crystal	method	solute–vacancy binding energy [eV]	exchange barrier [eV]	relaxation volume V_rel of the solute atom [Å3]
Hf in Rh at 780 °C	GGA-PBEsol	0.128	1.03	5.49